Computed values

At the rev-vdW-DF2 level, CH$_2$NCHC(CH$_2$)O on Cu(111) shows a d$_{min}$(C–Cu), adsorbate C to surface Cu of 2.10 Å, a d$_{min}$(N–Cu), adsorbate N to surface Cu of 2.08 Å, a d$_{min}$(O–Cu), adsorbate O to surface Cu of 1.97 Å, a longest intra-adsorbate C-N bond length of 1.37 Å, a longest C–C bond in the adsorbed species of 1.47 Å and a r(C–O) within the adsorbate of 1.29 Å.